{"compound": "trigonal In3Pd4Y2", "space_group": "P-3m1", "method": "HSE12", "D(E) averaged from about 0.2 eV below to about 0.2 eV above E_F [states/eV per atom]": 0.301}
{"compound": "orthorhombic InScTe3", "space_group": "Cmc2_1", "system": "uniaxial ε_[100] = -4.5%, ε_⊥ = 0", "method": "M08-HX", "calculated VBM–CBM gap [eV]": 3.3}